First-principles data

r2SCAN+rVV10 gives a (01-12)-oriented rhombohedral Li3Au2In3 surface (R3m, #160) a surface energy σ of 0.83 J m-2.
DFT (r2SCAN) gives a (0001)-oriented rhombohedral Cs3Au3As2 surface (R-3m, #166) (remark: may be polar) a surface energy σ of 0.32 J m-2.